First-principles data

a neutral 180-degree domain wall in single-layer SiSe with the SnS structure (started on a row with an upper metal, two walls per 10 cells) was studied in r²SCAN+rVV10 (remark: not checked against measurements; the wall may be at a saddle, and functionals differ widely), where its DW energy E_DW (negative if the striped state is preferred) equals 274.08 meV/Å, its domain-wall width from the steepest row-to-row gradient equals 3.8 Å and its maximum polar displacement between domain walls normalized to the single-domain value equals 1.07.
a neutral 180-degree domain wall in single-layer GeS with the SnS structure (at +2% strain along the armchair axis with the other axis held, started on a row with an upper metal, two walls per 6 cells) was studied in DFT-PBEsol (remark: not checked against measurements; the wall may be at a saddle, and functionals differ widely), where its DW energy E_DW (negative if the striped state is preferred) equals 77.71 meV/Å and its maximum polar displacement between domain walls normalized to the single-domain value equals 0.96.
an uncharged 180° domain wall in an SnS-type monolayer of SnGeTe2 (Ge and Te above, Sn and Te below) (started on a row with a lower metal, two walls per 6 cells) was studied in DFT-PBEsol (remark: not checked against measurements; the wall may be at a saddle, and functionals differ widely), where its DW energy E_DW (negative if the striped state is preferred) equals 16.26 meV/Å and its maximum polar displacement between domain walls normalized to the single-domain value equals 0.67.
Within DFT (LDA), an uncharged 180° domain wall in an SnS-type monolayer of Sn2SeTe (Sn and Se above, Sn and Te below) (started on a row with an upper metal, two walls per 10 cells) (remark: not checked against measurements; the walls overlap; the wall may be at a saddle, and functionals differ widely) is found to have a DW energy E_DW (negative if the striped state is preferred) of 8.82 meV/Å and a maximum polar displacement between domain walls normalized to the single-domain value of 0.87.
an uncharged 180° domain wall in an NbOI2-type monolayer of NbOFCl (F above, Cl below) (started between two pairs of chains, two walls per 4 cells) was studied in DFT-PBEsol (remark: not checked against measurements; the wall may be at a saddle, and functionals differ widely), where its DW energy E_DW (negative if the striped state is preferred) equals -0.27 meV/Å, its domain-wall width from the steepest row-to-row gradient equals 3.4 Å and its maximum polar displacement between domain walls normalized to the single-domain value equals 1.03.